Calculated properties

r²SCAN run on EuZnGeS4 (No. 70) finished: Ge quadrupolar coupling magnitude = 36.8 MHz, highest-frequency Ge NQR line = 6.02 MHz
r²SCAN run on TaPd2Au6 (No. 12) finished: Pd quadrupolar coupling magnitude = 78.2 MHz, highest-frequency Pd NQR line = 22.4 MHz